Formula & Case & Theory & Remark & Result \\
\hline
amorphous Hf2Si2O5N2 & reaction Si-O + H2 → Si-H + H-O of one molecule with one Si-O bond, at one 1.63 Å bond picked for a low product, with the attacked Si bonded to 1 O and 3 N, and the leaving O to 1 Si and 2 Hf at angles of 123° and 126° to the bond & r2SCAN+rVV10 & this method missed its lab check on reaction energies; a learned potential made the glass; other bonds change too; the search is unsure in glasses with a metal & energy of the product minus that of the free molecule plus the empty glass 0.04 eV \\
aqueous conversion of [Ce(H3SiO4)2(OH)(H2O)4] (distorted capped trigonal prismatic, doublet, ligand bound by 2 O, protonated at O ×6) to [Ce(H2SiO4)(H3SiO4)(H2O)6] (dodecahedral, doublet, ligand bound by 2 O, protonated at O ×5) & balanced by liquid water; ligand, in any protonation state: silicate & PBE0-D3(BJ)/SMD//B3LYP-D4 with no outer waters & not checked against measurements & standard Gibbs energy change at 25 °C 15.9 kJ/mol \\
a-InGaZnO4, initially bare, with O swapped for 2 F at 7.7 nm⁻² & recoil ejection of ZnF from the surface, kick along the outward normal to the group ZnF as a whole with ligands that it shared with its neighbours, which has 1 Zn-O, 3 Zn-F and 1 F-Ga bonds to the surface and whose Zn lies 1.01 Å below the highest atom, 1.16 nm² cell at 0 K & PBEsol on r2SCAN geometries & not checked against measurements; a learned potential made the glass & neutral ZnF removal energy at frozen geometry 8.35 eV \\
initially bare TiN(100), after adding 8.4 Cl per nm² & one impact of a neutral 25 eV Ar atom, incident along the normal, aimed at a point 0.1 Å from the highest atom, which is Cl, on a line that passes 0.10 Å from Cl 2.2 Å above the top and 0.10 Å from Ti at the top, slab at 0 K, at the moment of the greatest force on the projectile & r2SCAN+rVV10 on r2SCAN geometries & not checked against measurements; one trajectory, not a mean & potential energy with respect to the substrate at rest and the projectile at infinite separation 13.48 eV \\
N_Si near the nitrided SiO2/4H-SiC(11-20) interface & 2.3 Å into the 4H-SiC from interface 1 & DFT (r2SCAN) & one site in one model; shallow levels aren't counted; includes a wider rearrangement of the stack & q(E_F = E_VBM), 4H-SiC 1 e; stable charge state for E_F at the 4H-SiC conduction band minimum 0.00 e \\
hydroxylated (0001) surface of α-Al2O3 at a bridging OH coverage of 15.3 nm⁻² & band of the wag of CH2 bonded to C and Ru (mixed with the bend of OH bonded to two Al; 2 modes per cell) at the reacting site after the step Ru(dmbd)(CO)3 → Ru(dmbd)(CO)2* + CO (dmbd = 2,3-dimethylbutadiene), 1.4 nm² cell & rev-vdW-DF2 & such values missed their lab check in r2SCAN+rVV10; the product may have lower forms & intensity-weighted mean harmonic frequency 947 cm-1 \\
H interstitial in amorphous In-Hf-O (In:Hf = 5:1) & charge +1, as a hydroxyl whose O is bonded to In at 2.16 Å, In at 2.19 Å, In at 2.62 Å, with the next O 1.87 Å from H & DFT (r2SCAN) & a learned potential made the glass; this method's wavenumbers just missed their lab check & harmonic vibrational frequency of the O-H stretch 3477 cm-1; R_O-H 0.977 Å; q_Bader(H) 0.58 e \\
HfO2:Gd (6.25 cat%) in the monoclinic P21/c phase with compensating V_O on 1.56% of sites & clamped to the polar phase's (001) plane at -2% biaxial strain, in its own lowest orientation, one quasi-random Hf30Gd2O63 cell & DFT (r2SCAN) & not checked against measurements & energy relative to the polar orthorhombic Pca2_1 film -29.8 meV per formula unit \\